melt-quenched amorphous InGaZnO4 (quench rate 270 K/ps), O atom (bonded to 3 In and 1 Zn at 2.07 to 2.24 Å), no defects, quench #1; r²SCAN with semicore states (remark: such values missed their lab check; a learned potential made the glass); ¹⁷O quadrupole coupling constant (C_Q): 3.64 MHz
AlSb, F substituting for Sb; r²SCAN+rVV10 (remark: may be far off, from a poor partition); fluorine Bader net charge at a total defect charge of +2: -0.98 e; fluorine Bader net charge at a total defect charge of 0: -1.02 e; fluorine Bader net charge at a total defect charge of -2: -1.01 e
gaseous Re(NH2), name: amidorhenium; CCSD(T)//ωB97X-D3(BJ) (remark: not checked against measurements; includes a large, rough spin-orbit shift; a structure keeps a stray imaginary mode); VDE of the anion: 0.84 eV
Sn-doped monoclinic Hf0.5Zr0.5O2 (P21/c) with 6.25% of cation sites doped and uncompensated O vacancies on 1.56% of O sites, no applied stress, one SQS realization with cell contents Hf15Zr15Sn2O63; r²SCAN+rVV10; effective coordination number of Sn: 5.5; mean bond length of tin atoms: 2.174 Å; effective coordination number of Hf: 6.7; mean bond length of hafnium atoms: 2.127 Å; effective coordination number of Zr: 6.6; mean bond length of zirconium atoms: 2.136 Å
C dangling bond with three Si back bonds near the interface of SiO2 on 4H-SiC{0001} polar faces, 0.8 Å into the 4H-SiC from interface 2, the C face, (000-1), of 4H-SiC against SiO2, total charge 0, reaction: C• + H2 → C-H + H; LC-ωPBE (remark: one path at one site in one model; the same calculation in HSE06 missed its lab check); ΔE_IS vs. DB⁰ + H2(g): 0.70 eV; transition-state energy relative to the isolated neutral dangling bond and gas-phase H2: 0.81 eV; reaction energy at infinite separation of reactants and products: -0.01 eV
hexagonal GaN (P6_3mc), Ga-site B at an a+c mixed threading dislocation (TMD), b = 1/3⟨11-23⟩, line direction [0001], slip plane (1-100), lowest-energy core found, one defect every 10.4 Å along the line; r2SCAN; nearest-neighbor distance of B at the dislocation core, charge state 0: 1.44 Å; net atomic charge of B at the dislocation core from Löwdin population analysis, charge state 0: 0.39 e; distance of the lowest-energy site from the dislocation core centre, charge state 0: 4.9 Å; excess Voronoi cell volume in the defect-free core at its preferred segregation site (charge state 0): 8.5 %
adsorbed SiH3 on Mo(110); rev-vdW-DF2; adsorbate net charge from Bader charge analysis: -0.53 e; change in work function due to adsorption of one adsorbate per 1.12 nm²: -0.12 eV; ω_max of the adsorbate (harmonic): 2129 cm-1
non-polar orthorhombic HfO2 (space group Pbcn) doped with 6.25 cat.% Al and charge-balanced by oxygen vacancies on 1.56% of oxygen sites, on a (111) polar-phase template at +1% epitaxial strain, in its own energetically favored orientation, one Hf30Al2O63 quasirandom configuration; HSE06 on r²SCAN+rVV10 geometries (remark: not checked against measurements); calculated bandgap energy (counting any defect levels): 5.71 eV
amorphous Al2O3 with 7.2 F per nm², N atom (bonded to 2 H and N) of intact adsorbed N2H4, coverage 0.90 per nm²; r²SCAN ΔSCF on r²SCAN+rVV10 geometries (remark: its lab check passed, but had no case like this; one small patch, and a learned potential made the glass; the surface is metastable, as it has a lower form); N 1s core ionization energy (relative to the vacuum level of the surface with no adsorbate, calibrated using one experimental peak): 407.22 eV
cobalt–strontium neutral-atom pair in isolation, lowest electronic state found, positive when Sr carries the partial positive charge; scalar-relativistic r²SCAN; dipole moment with the atoms 1.2 Å apart: 3.98 D; dipole moment with the atoms 1.3 Å apart: 4.31 D; dipole moment with the atoms 1.4 Å apart: 4.53 D; dipole moment with the atoms 1.5 Å apart: 4.62 D; dipole moment with the atoms 1.6 Å apart: 4.64 D; dipole moment with the atoms 1.8 Å apart: 3.38 D
Co(NO) adsorbed on Si-terminated CoSi2(111); optB88-vdW//rev-vdW-DF2 (remark: the same calculation in rev-vdW-DF2 missed its lab check); E_f (vs. Co(s), NH3(g), H2O(g), H2(g)): 1.15 eV
bare Ru(0001) surface, reaction [C2H5O]* + Hf(OtBu)4 → OtBu* + [C2H5O]Hf(OtBu)3 (Hf(OtBu)4 = tetrakis(tert-butoxo)hafnium) at a full inhibitor layer of ethanol (bound by EtOH → C2H5O* + ½ H2; 5.7 per nm²), less one molecule per cell,, cell footprint 1.57 nm²; optB88-vdW//r²SCAN+rVV10 (remark: not checked against measurements; the separated products may be too high); ΔE_rxn (separated reactants → separated products): 0.49 eV
amorphous SiO2 bearing 1.4 free OH groups per nm², reaction Si* + HCOOH(g) → Si(HCOO)* + H* (on O) at a top Si atom (originally bonded to 4 O), simulation cell with a 1.45 nm² cross-section parallel to the surface; HSE06-D3(BJ)//r²SCAN+rVV10 (remark: not checked against measurements; one patch of a glass that a learned potential made; the site is in a strained three-membered ring; the surface is metastable, as it has a lower form); ligand-uptake reaction energy: -1.70 eV
a free-standing (101) film of 7 cation layers cut from monoclinic (P21/c) Hf0.5Zr0.5O2, Hf and Zr in alternate planes, bare; LDA on r²SCAN+rVV10 geometries (remark: not checked against measurements); surface formation energy (mean of both faces): 1.94 J m-2; ΔE vs. bulk monoclinic (P21/c): 710.0 meV per cation; magnitude of the vacuum-level step across the film: 0.01 eV
Ga2O3 (amorphous), Ga atom (bonded to 5 O; 2.41 Å from the defect) at interstitial H (charge -1; as a hydroxyl; nearest metals Ga at 2.4 Å, Ga at 2.4 Å, Ga at 2.8 Å, Ga at 3.2 Å and Ga at 3.4 Å); HSE06 on r²SCAN geometries (remark: such values missed their lab check; a learned potential made the glass; metals trap two of the electrons, and in HSE06 such forms are almost never as stable as charge +1; includes a lasting rearrangement of the glass); ⁷¹Ga NMR quadrupolar coupling parameter C_Q: 6.0 MHz
the gas-phase dissociative ionization e⁻ + GaCl3(py) → GaCl3 + pyridine⁺ + 2 e⁻, py: pyridine; ωB97M-V//ωB97X-D3(BJ) (remark: not checked against measurements); 0 K thermochemical limit for the reaction: 10.60 eV
(100)-oriented W; RPBE; workfunction: 4.17 eV
CH3CCCCH3(a) → CH3CCCCH2(a) + H(a) on RhAl(110)-Al/Rh; RPBE//rev-vdW-DF2 (remark: not checked against measurements); reaction energy for separately adsorbed reactants and products: -0.06 eV
xenon–iridium neutral-atom pair in isolation, lowest potential curve found, separated-atom asymptote set to zero; scalar-relativistic MP2 (remark: not checked against measurements); pair interaction energy at an interatomic distance of 1 Å: 339.4 eV; pair interaction energy at an interatomic distance of 1.1 Å: 217.1 eV
HNEt2 adsorbed on Si0.5Ge0.5(100)-(2×1), with one H on each dimer atom, molecular adsorption, coverage 0.82 nm⁻²; rev-vdW-DF2//r²SCAN+rVV10 (remark: not checked against measurements; one random arrangement of the alloy); adsorption energy, negative when adsorption is favourable: -0.37 eV
the transition state of the gas-phase abstraction AlF3 + SiCl3 → AlF2 + SiCl3F, doublet path; ωB97X-D3(BJ); absolute value of the imaginary frequency: 131 cm-1; Al–Si bond length (additional bond between the reactants): 2.73 Å; order of the additional aluminum-silicon bond between the two reacting species from Mayer analysis: 0.42; sum of Hirshfeld charges on the atoms of the first reactant: -0.16 e; net unpaired spin population on the atoms from the first reactant: 0.65
hexagonal InN (P6_3mc), Na interstitial at the (0001) I2 stacking fault, charge state +1; r2SCAN (remark: not checked against measurements); minimum segregation energy over sites in the planar fault, for the side of the polar fault on which the defect has the lower energy, negative if bound to the fault: 0.284 eV; dopant segregation energy at the most favorable site near the fault, taken from the side of the polar fault with the lower dopant energy, negative values meaning segregation is favored: -0.003 eV
B substituting for Si at the coincidence interface of Si-terminated NiSi2(111) with Ti-terminated TiN(111), 1 solute per 0.88 nm², 7:12 surface unit cell match, twist angle 10.9°, TiN strain -2.8% and -2.8%; RPBE (remark: the same calculation in r2SCAN missed its lab check; an idealized interface, with no sites tried inside the TiN; the conductor would break within itself first); change in ideal work of separation per segregant atom, Rice-Wang thermodynamic model, segregant on the NiSi2 fracture surface (negative if embrittling): 0.59 eV
adsorbed SiHF3 on Rh(211); rev-vdW-DF2 (remark: some starts fell apart, so it may be short-lived); change in zero-point energy upon adsorption: 0.01 eV; adsorbate net charge from Bader charge analysis: -0.05 e; change in work function due to adsorption of one adsorbate per 1.07 nm²: -0.58 eV; ω_max of the adsorbate (harmonic): 2292 cm-1
a-In–Ga–Zn–O with cation ratio In:Ga:Zn = 5:1:6, H on metal at interstitial H (charge -1); LAK on r²SCAN geometries (remark: such values missed their lab check, which had only other elements; a learned potential made the glass; some sites include a lasting rearrangement of the glass; most sites probably have a lower form); ²H nuclear quadrupole coupling constant C_Q (mean absolute value, 16 sites): 0.050 MHz; ²H C_Q magnitude (min. of 16 sites): 0.015 MHz; unsigned quadrupolar coupling C_Q of the ²H nucleus, greatest value among 16 sites: 0.077 MHz; 1σ dispersion in the magnitude of C_Q (e²qQ/h) for ²H over 16 sites: 0.016 MHz; size of the quadrupole coupling C_Q of ²H (mean over the 6 sites where it's bonded to 1 In and 1 Zn): 0.055 MHz; size of the quadrupole coupling C_Q of ²H (mean over the 4 sites where it's bonded to 2 Zn): 0.048 MHz
methylated silica glass (SiCOH) with equal numbers of methyl groups and Si atoms (simulation cell Si22C22O33H66), reaction Si-O + NH3 → Si-NH2 + H-O of one molecule with one Si-O bond, for one representative 1.62 Å Si–O bond, attacked Si coordinated by 3 O and 1 C, leaving O by 2 Si, Si–O–Si angle 150°; rev-vdW-DF2 on r²SCAN+rVV10 geometries (remark: barely checked against measurements; the glass is a bond-switching model; probably about 0.2 eV too low, to judge by coupled cluster on molecules); relative TS energy ΔE_TS (w.r.t. the gas-phase reactant and guest-free glass): 1.40 eV; activation energy relative to the molecule's lowest-energy state next to the bond: 1.53 eV
a free-standing (001) film of 6 cation layers cut from polar orthorhombic (Pca21) HfO2, polar axis c, 1×2 cell, with 2 × (OH⁻ added on the positive face and H⁺ added on the negative face), doped with 2 Sm for Hf and 1 O vacancy per 52 Å² cell, dopants in the outermost cation layer at the polarization's negative face; r²SCAN on r²SCAN+rVV10 geometries (remark: the same calculation in r2SCAN+rVV10 missed its lab check; the doped film is only metastable with the dopants in the middle); segregation energy from the film's middle (negative if favorable): -0.445 eV per Sm
gas-phase dissociative ionization e⁻ + Sn(allyl)Cl3 → SnCl3 + allyl⁺ + 2 e⁻; B2GP-PLYP-D3(BJ)//ωB97X-D3(BJ) (remark: not checked against measurements); 0 K thermochemical limit for the reaction: 10.25 eV
argon–nickel neutral-atom pair in isolation, lowest state found, impact parameter b = 0, vs. E_cm; scalar-relativistic PBE0 (remark: not checked against measurements); distance of closest approach r_0 at E = 1000 eV: 0.4943 Å; distance of closest approach r_0 at E = 3000 eV: 0.3298 Å
MnP-type NiSi, Sb substituting for Ni; PBEsol (remark: not checked against measurements); ΔE_f at a hydrostatic volume change ΔV/V_0 = -1.5%: 292 meV; ΔE_f at a hydrostatic volume change ΔV/V_0 = +1.5%: -286 meV; strain-induced change in formation energy, (001) biaxial strain of -2%: 507 meV; strain-induced change in formation energy, (001) biaxial strain of +2%: -578 meV; strain-induced shift in formation energy, uniaxial stress along [100], ε = -1%: 32 meV; strain-induced shift in formation energy, uniaxial stress along [100], ε = +1%: -36 meV
hexagonal SiC (P6_3mc), 1/3[-12-10](10-10) slip, slip plane in the smaller of the interplanar spacings, 0.89 Å; PBEsol on r²SCAN geometries (remark: not checked against measurements); unstable stacking energy, atoms relaxed only perpendicular to the fault plane: 4285 mJ/m²
reaction Ni(iPr-amd)* → Ni(CH3CH(CH3)NC(CH3)NC(CH3)CH3)* + H* on Al/Ni-terminated NiAl(110), iPr-amd: N,N'-diisopropylacetamidinate; RPBE//rev-vdW-DF2 (remark: this method puts whole depositions too far uphill); reaction energy for separately adsorbed reactants and products: 1.10 eV